SnGeCO<sub>6</sub> (space group P312, no. 149) by PBEsol -> m<sub>e</sub>* 0.20 m_0
Al<sub>2</sub>AsPSe<sub>6</sub>Te<sub>2</sub> (space group P1, no. 1) by PBEsol -> enthalpy of formation -0.24 eV atom⁻¹
Co2HfGa (space group P4/mmm) by MACE-MPA-0 (machine-learned potential) (remark: without LO-TO splitting) -> highest optical phonon frequency at Γ 188 cm⁻¹
SrCa2P2 (space group P-3m1) by PBEsol (remark: without LO-TO splitting) -> highest optical phonon frequency at Γ 264 cm⁻¹